Calculated properties

ALD surface step Al(CH3CH(CH2)CH3)(CH2CHCH2)* → Al(CH2CHCH2)* + CH3CH(CH2)CH3* on the Al/Ni-terminated NiAl(110) slab
functional: RPBE//rev-vdW-DF2
remark: this method puts whole depositions too far uphill
reaction energy (each species adsorbed separately): 0.49 eV

zinc blende Ge0.5Si0.5 (space group #216), C substitutional on Ge, ordered host, 1×10²⁰ defects per cm³ in charge state 0
functional: PBEsol (partly with r²SCAN force constants) + T-matrix and Boltzmann transport
remark: the same calculation in r2SCAN missed its lab check; the real, disordered material conducts heat much less well
lattice thermal conductivity at 200 K: 95.2 W/(m K)
lattice thermal conductivity at 400 K: 50.6 W/(m K)
lattice thermal conductivity at 600 K: 35.0 W/(m K)

wurtzite CoO(0001) with 5.7 bridging OH per nm² (a model of cobalt's native oxide) versus amorphous SiO2 with 4.1 OH per nm², initial uptake of MoOF4 with no inhibitor, precursor at 10 Pa
functional: transition-state theory on optB88-vdW//r²SCAN+rVV10 (no better than guessing on published processes)
remark: r2SCAN+rVV10 missed its lab check on sticking probabilities; first steps on ideal surfaces, not a film's selectivity; one patch of a glass that a learned potential made; the limits are for a further step that takes 1 s or no time; the slab has a lower form; this approach missed its lab check on selectivity; this method nearly closes the oxide's gap; uptake on oxidised Co may be too high
lower limit of log10 of the uptake rate on oxidised Co over that on SiO2 (550 °C): -0.3
upper limit of log10 of the uptake rate on oxidised Co over that on SiO2 (550 °C): 1.5

the reaction Ti(N(CH3)2)4* + H* → Ti(N(CH3)2)3* + HN(CH3)2* on Si-terminated C49-TiSi2(021) (axes a < c < b)
functional: optB88-vdW//rev-vdW-DF2
remark: this method puts whole depositions too far uphill
reaction energy (each species adsorbed separately): -0.57 eV